r2SCAN+D3(BJ) run on 2H-SnS2 in P-3m1 finished: total energy with respect to the P63mc structure = -0.31 meV atom⁻¹
GGA-PBEsol run on LiTiIr2 in Fm-3m finished: density of electronic states g(E) within roughly 0.2 eV on either side of the Fermi level = 0.541 states/eV per atom, average Fermi velocity = 5.801 10⁵ m/s
GGA-PBEsol run on Hf2ZrSr3O9 in P4/mmm, (001) biaxial strain, ε = -1.5% finished: unit cell dimension a = 4.052 Å, lattice parameter c = 12.42 Å, calculated density = 6.961 g/cm³, mean distance to the closest neighbouring atom = 2.202 Å, shortest O nearest-neighbour distance = 2.026 Å, longest center-to-vertex distance in the O coordination polyhedron = 2.083 Å
MS2 run on AlCoO3 in R-3, pressurized to 9 GPa finished: m_e* = 1.91 m0